{"formula": "a-InGaZnO₄ at a low density of 5.53 g/cm³", "case": "O atom (bonded to 3 In and 1 Zn; 2.56 Å from the defect) at an O vacancy holding one H (charge +1; as H on metal; the missing O was bonded to 1 In and 2 Zn; nearest metals Zn at 1.5 Å, Zn at 1.6 Å, In at 2.5 Å, Ga at 2.9 Å and Zn at 3.4 Å)", "xc": "LAK on r2SCAN geometries", "remark": "such values missed their lab check; a learned potential made the glass; the sign means little, as η is near 1", "¹⁷O quadrupole coupling constant (C_Q) [MHz]": 2.07}